DFT results

amorphous Si₃N₄ surface with 4.3 NH₂ nm⁻² and 4.3 NH nm⁻², (1,3-cyclohexadiene)(p-cymene)ruthenium adsorbed on a full inhibitor layer of acetylacetone (enol) (bound by Hacac + NH2* → C5H7O2* + NH3; 3.4 per nm²), 1.16 nm² cell; transition-state theory on r2SCAN+rVV10 (remark: not checked against measurements; one patch of a glass that a learned potential made; the slab has a lower form; with estimated vibrations); Arrhenius activation energy of molecular desorption at 250 °C: 0.71 eV; log10(ν_des / s⁻¹) for desorption of the intact molecule at 250 °C: 18.9; decadic logarithm of the molecular desorption rate constant in s⁻¹ at 150 °C: 10.4; decadic logarithm of the molecular desorption rate constant in s⁻¹ at 250 °C: 12.1
bare Ru(0001), tricarbonyl(trimethylenemethane)ruthenium adsorbed on a full inhibitor layer of pyridine (bound by pyridine → pyridine*; 2.5 per nm²), less one molecule per cell,, 1.57 nm² cell; transition-state theory on r2SCAN+rVV10 (remark: not checked against measurements; with estimated vibrations); Arrhenius activation energy of molecular desorption at 250 °C: 3.14 eV; log10(ν_des / s⁻¹) for desorption of the intact molecule at 250 °C: 18.2; decadic logarithm of the molecular desorption rate constant in s⁻¹ at 150 °C: -19.2; decadic logarithm of the molecular desorption rate constant in s⁻¹ at 250 °C: -12.0; decadic logarithm of the molecular desorption rate constant in s⁻¹ at 350 °C: -7.2